| Formula | Functional | TS Hf···N distance (bond cleavage) [angstrom] | Magnitude of the imaginary vibrational wavenumber at the saddle point, slab kept rigid [cm-1] | Total net Bader charge of the adsorbed species in the TS geometry [e] | ZPE correction to Ea,fwd [eV] |
|---|---|---|---|---|---|
| the reaction Hf(NH3)Cp2Cl* → HfCp2Cl* + NH3* on Hf/N-terminated HfN(100) | rev-vdW-DF2 | 2.92 | 181 | -0.45 | 0.03 |